DFT results

At the PBEsol ΔSCF on r2SCAN+rVV10 geometries level, a Cl atom (bonded to In; accepting an H bond from O; one of 3 alike) of intact adsorbed InCl3 on SiO2(101) (α-cristobalite, single SiOH: 4.9 nm⁻²) (adsorbate coverage of 0.61 per nm²) (remark: not checked against measurements) shows a Cl 2p3/2 XPS chemical shift referenced to the Cl atom bonded to In in the free InCl3 molecule of -1.05 eV.